Computed values

Formula  Symmetry  Method  Stiffness coefficient c44 [GPa]  Stiffness coefficient c55 [GPa]  Stiffness coefficient c66 [GPa]  Stiffness coefficient c15 [GPa]  Stiffness coefficient c25 [GPa]  Stiffness coefficient c35 [GPa]
Sc6SiAs2Se3  C2/m  r2SCAN  79.2  52.0  48.6  14.2  -6.9  -5.3